Computed values

[HSE06 hybrid DFT] tetragonal Cr4W3V (space group P4/mmm), (1 1 0) surface plane, 6.3 Å film: electronic density of states near the Fermi level (within about 0.2 eV) = 0.707 states/eV per atom
[BLYP] Sr2CaWO6 (space group P21/c), S substituting for O (site 1 of 3), 1 in 24 (remark: doubtful: it includes the strain energy of another functional's geometry): substitution energy E_sub = 3.8 eV
[DFT (PBEsol)] La2Sb (space group P4/nmm), (100) surface, 9.2 Å film: electronic density of states near the Fermi level (within about 0.2 eV) = 1.354 states/eV per atom
[PET-MAD-S 1.6+D3(BJ) (machine-learned potential)] monoclinic Ga2In2S3Se3 (space group Cm), V(In)× (5-fold site), 30-atom cell, from the pure elements: ΔEf = 2.8 eV
[SG4] rhombohedral PbCsAs (space group R3m), (0 1 0) surface plane, 10.9 Å film: ionization energy = 2.9 eV
[SevenNet-0+D3(BJ) (machine-learned potential)] triclinic Al2Rb2As2O (space group P-1): V/N = 24 Å3/atom
[r2SCAN meta-GGA] TiTaMoRh (space group F-43m): electronic density of states near the Fermi level (within about 0.4 eV) = 0.503 states/eV per atom
[GAM] cubic BiAuSr (space group F-43m), V(Sr)×, 24-atom cell, from the pure elements: ΔEf = 1.8 eV
[r2SCAN meta-GGA] A15 AlV3: electronic density of states near the Fermi level (within about 0.4 eV) = 1.432 states/eV per atom
[DFT-LDA] hexagonal SnCoTi (space group P6_3/mmc), (11-20) surface plane, 8.8 Å film: theoretical E_gap = 0.0 eV
[r²SCAN+D3(BJ)] orthorhombic PdK2S2 (space group Immm), (1 0 0) surface plane, 7.2 Å film: theoretical E_gap = 0.7 eV
[DFT (PBEsol)] rhombohedral CuMg2Ca2 (space group R-3m) (remark: without LO-TO splitting): highest-frequency Γ mode without LO–TO splitting = 241 1/cm
[r2SCAN meta-GGA] tetragonal vanadium disilicide (space group I4/mmm), Sn(Si), 1 in 18: lattice parameter a = 3.151 Å, c-axis length = 7.827 Å, average bond length at the dopant site (10 nearest neighbors) = 2.660 Å, relative change in mean atomic volume = 3.136 %
[DFT (PBEsol)] monoclinic Pt2La5 (space group C2/c), (0 0 1) surface plane, 3.6 Å film: E_surf = 1.0 J/m²
[rVV10] rhombohedral molybdenum disulfide, Rh(Mo), 5% Rh: M_tot per cell = 3 Bohr magnetons, largest on-site spin moment = 0.599 Bohr magnetons
[DFT (PBEsol)] BaAgSF (space group P4/nmm), (100) surface, 8.4 Å film: ionization energy = 4.0 eV
[DFT (PBEsol)] ScAuAgGa, (110) film, about 9 Å thick, with Li for the outermost Ag: average nearest-neighbour interatomic distance = 2.683 Å, vertical distance between the top and bottom atoms = 9.220 Å, minimum distance d_min from a substitution site to any atom in the rest of the slab = 2.688 Å
[HSE06 hybrid DFT] Heusler Fe2MnSi, Co(Fe), 1 in 16 (remark: doubtful: the run may have ended in a false, metastable or unconverged electronic or spin state): electronic density of states near the Fermi level (within about 0.4 eV) = 0.365 states/eV per atom, spin polarization near the Fermi level = -16.38 %, M_tot per cell = 58.67 Bohr magnetons, largest on-site spin moment = 3.146 Bohr magnetons
[DFT (PBEsol)] orthorhombic AlAg7 (space group Immm): electronic density of states near the Fermi level (within about 0.4 eV) = 0.275 states/eV per atom
[PET-OMat-S (machine-learned potential)] triclinic Zn2IrY8 (space group P-1), V(Zn)×, 33-atom cell, from the pure elements: ΔEf = 1.4 eV
[PET-MAD-S 1.6 (machine-learned potential)] tetragonal Cu3Au (space group I4/mmm), V(Cu)× (site 1 of 2), 32-atom cell, Cu-rich: ΔEf = 0.9 eV
[HSE06 hybrid DFT] tetragonal Al4Ga3AgCa2 (space group P-4m2), Al(i)×, 30-atom cell, from the pure elements (remark: doubtful: it includes the strain energy of another functional's geometry): ΔEf = 2.0 eV
[DFT (PBEsol)] ilmenite NiTiO3 (space group R-3), Cl substituting for O, 1 in 24 (remark: not the ground state): M_tot per cell = 15 Bohr magnetons, largest on-site spin moment = 1.488 Bohr magnetons
[PET-OMAD-S+D3(BJ) (machine-learned potential)] orthorhombic Zn4CdS3Te2 (space group Imm2), (1 0 0) surface plane, 8.1 Å film: E_surf = 0.6 J/m²